bare tetragonal SrTiO3(001), TiO2-ended, ordered monolayer of the amine C4H11N (R-NH2 → RNH2*, R = butyl), 3-molecule cell, 4.95 molecules/nm² by rev-vdW-DF2 (remark: this kind of calculation missed its lab check) => monolayer thickness (from the uncoated surface's top atom to the molecules', not counting H) 6.7 Å
bare rutile SnO2(110), ordered monolayer of the carboxylic acid C12H24O2 (R-COOH → RCOO* + H*, R = undecyl, H* on a surface anion), 4.66 molecules per nm², 2 per cell by rev-vdW-DF2 (remark: this kind of calculation missed its lab check; sensitive to the slab's thickness; not every molecule is bonded to the surface; protons moved, so the layer isn't quite the equation's product) => monolayer thickness (from the uncoated surface's top atom to the molecules', not counting H) 14.2 Å
bare Cu(110) surface, ordered monolayer of the carboxylic acid C5H10O2 (R-COOH → RCOO* + ½ H2, R = butyl), 2-molecule cell, 4.46 molecules/nm² by rev-vdW-DF2 (remark: this kind of calculation missed its lab check) => monolayer thickness (from the uncoated surface's top atom to the molecules', not counting H) 6.7 Å
clean TiN(100) surface, ordered monolayer of the phosphonic acid C11H25O4P (R-PO(OH)2 → RPO3H* + ½ H2, R = 11-hydroxyundecyl), 1-molecule cell, 3.74 molecules/nm² by rev-vdW-DF2 (remark: this kind of calculation missed its lab check) => monolayer thickness (from the uncoated surface's top atom to the molecules', not counting H) 12.6 Å
bare (-111) surface of the monoclinic polymorph of ZrO2, ordered monolayer of the thiol C12H23F3S (R-SH → RS* + H*, R = 12,12,12-trifluorododecyl, H* on a surface anion), 1-molecule cell, 2.25 molecules/nm² by rev-vdW-DF2 (remark: this kind of calculation missed its lab check) => monolayer thickness (from the uncoated surface's top atom to the molecules', not counting H) 8.5 Å
bare W2N(001) crystallizing in the tetragonal β-Mo2N type, ordered monolayer of the phosphonic acid C8H19O3P (R-PO(OH)2 → RPO3H* + ½ H2, R = octyl), 2-molecule cell, 3.64 molecules/nm² by rev-vdW-DF2 (remark: this kind of calculation missed its lab check) => monolayer thickness (from the uncoated surface's top atom to the molecules', not counting H) 10.0 Å
bare Pt(111) surface, ordered monolayer of the carboxylic acid C12H24O3 (R-COOH → RCOO* + ½ H2, R = 11-hydroxyundecyl), 1-molecule cell, 5 molecules/nm² by rev-vdW-DF2 (remark: this kind of calculation missed its lab check) => monolayer thickness (from the uncoated surface's top atom to the molecules', not counting H) 15.4 Å
clean GaN(10-10) surface, ordered monolayer of the phosphonic acid C11H23O3P (R-PO(OH)2 → RPO3H* + H*, R = undec-10-enyl, H* on a surface anion), 1-molecule cell, 3.04 molecules/nm² by rev-vdW-DF2 (remark: this kind of calculation missed its lab check; protons moved, so the layer isn't quite the equation's product) => monolayer thickness (from the uncoated surface's top atom to the molecules', not counting H) 10.5 Å